1. tetragonal Ni₄Rh (I4/mmm, #139), (110) slab, thickness t = 5.4 Å: PBEsol net spin moment 0.67 μB/atom
2. GaNb₂C MAX phase (P6₃/mmc, #194), N substitutional on C (NC), sublattice concentration 1/8: r2SCAN-L electronic density of states near the Fermi level (within about 0.4 eV) 0.423 states/eV per atom
3. Ge2Si (P-3m1): GFN1-xTB (tight binding) computed gap between the highest occupied and lowest unoccupied levels 0.046 eV
4. Sc3RhCo2Ge3 (Amm2), (010) surface, 22.1 Å film: r2SCAN+rVV10 WF 3.76 eV